Formula & Symmetry & System & Method & Remark & Surface energy γ [J/m²] \\
\hline
tetragonal Bi$_2$O$_2$Se(101) surface & I4/mmm & 3.7 Å thick film & LAK & doubtful: it includes the strain energy of another functional's geometry & 0.38 \\